{"formula": "wurtzite AlN", "sg": "P6_3mc", "case": "Li substituting for Al (Li(Al)), charge -1, spin 1/2, about C3v symmetry, nucleus: Al with 4 N at 1.82 to 1.92 Å, 3.77 Å from the atom with the most spin, mean of 6 alike", "xc": "DD-PBE0 on HSE06 geometries", "remark": "the isotropic part lacks core polarization", "isotropic ²⁷Al hyperfine coupling a [MHz]": -1.42, "axial ²⁷Al hyperfine coupling b (A∥ = a + 2b) [MHz]": 0.33}
{"formula": "sapphire (Al2O3)", "case": "Be substituting for Al (Be(Al)), charge 0, spin 1/2, about C1 symmetry, nucleus: Al with 6 O at 1.85 to 1.96 Å, 1.9 Å from the atom with the most spin", "xc": "r²SCAN on HSE06 geometries", "remark": "the isotropic part lacks core polarization", "isotropic ²⁷Al hyperfine coupling a [MHz]": -17.6, "axial ²⁷Al hyperfine coupling b (A∥ = a + 2b) [MHz]": 0.83}